## alpha-GaN, Mn$_\text{Ga}$-Sc$_\text{Ga}$ complex, charge 0, spin 2, about Cs symmetry, nucleus: Mn with 4 N at 1.92 to 2.04 Å, part of the defect and with the most spin
DFT-HSE06 results
remark: not checked against measurements
⁵⁵Mn quadrupole coupling constant C$_Q$: 60.5 MHz
asymmetry parameter η: 0.82